Calculated properties

La7Br12Cl (R-3) was studied in r2SCAN+rVV10, where its elastic constant (C15) equals -3.9 GPa.
NaTlMgBr4 (P2_1/m) was studied in r2SCAN+rVV10, where its energy above hull equals 76 meV/atom, its cohesive energy equals 3.06 eV/atom, its density equals 4.37 g/cm³ and its formation energy with spin-orbit coupling equals -1.426 eV/atom.
Ti5O9 (P-1) was studied in HSE06 hybrid DFT, where its calculated band gap equals 1.33 eV.
Within r2SCAN meta-GGA, Sr2Pt3CuSi4 (P-4m2) is found to have a shear modulus of 48.9 GPa, a Young's modulus of 129 GPa, a Poisson ratio of 0.32, a density of 8.58 g/cm³, a hydrostatic bulk modulus of 119 GPa and a universal anisotropy index of 0.54.
Ti4Co3Cu (Pmmm) was studied in r2SCAN meta-GGA, where its field gradient Vzz (Cu) equals 0.31 ×10²¹ V/m², its field gradient's asymmetry (Cu) equals 0.56, its quadrupole coupling size (Cu) equals 1.62 MHz and its highest NQR line (Cu) equals 0.853 MHz.
Within r2SCAN+rVV10 shifted to the HSE06 gap, Cs2CuVS4 (Fddd) is found to have a refractive index at 589 nm (along a) of 2.63, a refractive index at 589 nm (along b) of 2.32 and a refractive index at 589 nm (along c) of 2.28.
Within r2SCAN+U+rVV10 shifted to the HSE06 gap, BaCrCl4 (C2/m) is found to have an onset of direct absorption at 1 per μm of 4.52 eV, a calculated onset above band gap of 0.18 eV, an onset of direct absorption at 10 per μm of 6.03 eV, a direct absorption at 589 nm of 0.00 per μm and an efficiency of an ideal solar cell 0.5 μm thick by direct absorption of 0.0 %.
Mg2GaSi (Amm2) was studied in r2SCAN meta-GGA, where its field gradient Vzz (Ga) equals 3.11 ×10²¹ V/m², its field gradient's asymmetry (Ga) equals 0.95, its quadrupole coupling size (Ga) equals 12.9 MHz, its highest NQR line (Ga) equals 7.35 MHz, its field gradient Vzz (Si) equals 0.62 ×10²¹ V/m² and its field gradient's asymmetry (Si) equals 0.69.